DFT results

orthorhombic Li3ClI2 (space group Imm2), +1.5% biaxial strain in the (001) plane, other dimensions held by PET-OMat-S+D3(BJ) (machine-learned potential) -> energy relative to the unstrained structure 1.640 meV per atom, average of the two in-plane principal stresses (tension taken as positive) 0.632 GPa